## Co₂La₂Mg₃(100) slab (#12), 5.0 Å thick film
r2SCAN results
net moment: 0.14 μB per atom

## Pt₂TiHfSe₈ (#5), ultrathin sheet, 2-layer stack
r²SCAN+D3(BJ) results
remark: doubtful: the cells may differ in a second way, such as a distortion that only some of them made, so their differences needn't come from the stated change
ionization potential: 5.74 eV

## Fe₄TaHf₅(110) slab (#123), 8.8 Å thick film
HSE06 results
density of states within about 0.2 eV of the Fermi level: 0.570 states/eV per atom

## V₃Te₂ (#139)
HSEsol results
density of states within about 0.4 eV of the Fermi level: 0.516 states/eV per atom